Simulation summary

hybrid DFT (HSE06) gives Na2LiCeBr6 in P21/c a theoretical minimum vertical gap between the valence and conduction bands of 4.82 eV. r²SCAN+U gives Cu7V6O19 in P-1, No. 2 a compression modulus of 151 GPa. r²SCAN+rVV10 predicts that LiPuBr6 in C2/m, No. 12 has a principal EFG component V_zz at the Li site of 0.102 ×10²¹ V/m², a quadrupole asymmetry parameter for lithium of 0.06, an unsigned quadrupole coupling constant (QCC) of Li of 0.099 MHz and a highest Li NQR frequency of 0.050 MHz. DFT (r2SCAN) gives Sr2RhTaO6 in Fm-3m, No. 225 a theoretical minimum vertical gap between the valence and conduction bands of 1.76 eV and a theoretical band gap in the presence of spin-orbit coupling of 1.71 eV.